First-principles data

When Bi2Ge2O7 [C2/m, No. 12] is calculated with GW (G0W0 from r2SCAN), the theoretical band gap is 3.37 eV.

When NaLi2CrO4(100) surface [I-42m, No. 121] (slab thickness = 10.0 Å) is calculated with DFT-HSE06, the theoretical band gap is 2.19 eV.

We ran DFT-PBEsol on the (100) surface of LaRhGa [P4/nmm] (8.6 Å film) and found that its theoretical band gap is 0.00 eV.

When Zr3TiTa6Si8 [P1, No. 1] is calculated with r2SCAN+SOC, the theoretical band gap is 0.00 eV.